Computed values

Ag12CuIn3 in P4/mmm, [110] axis strained uniaxially by +2.4% / r²SCAN / lattice parameter a: 4.207 angstrom / c-axis lattice parameter: 16.15 angstrom / calculated density: 9.892 g cm⁻³ / mean NN distance: 2.887 angstrom / shortest Cu nearest-neighbour distance: 2.794 angstrom / longest Cu–X distance (X = first-shell neighbor): 3.006 angstrom
In3Ga3PSb5 in Pmm2, -1.2% isotropic strain within the (001) plane / r²SCAN / lattice parameter a: 5.487 angstrom / b: 5.537 angstrom / c-axis lattice parameter: 9.879 angstrom / calculated density: 6.602 g cm⁻³ / mean NN distance: 2.799 angstrom / shortest Sb nearest-neighbour distance: 2.611 angstrom
antimonyl bromide (SbOBr) in P4/nmm / HSE06+D3 / lattice parameter a: 3.775 angstrom / c-axis lattice parameter: 8.523 angstrom / calculated density: 5.950 g cm⁻³ / mean NN distance: 2.525 angstrom
ordered W0.5Mo0.5Se0.75Te1.25 in P3m1 / rev-vdW-DF2 / lattice parameter a: 3.448 angstrom / c-axis lattice parameter: 27.36 angstrom / calculated density: 8.457 g cm⁻³ / mean NN distance: 2.644 angstrom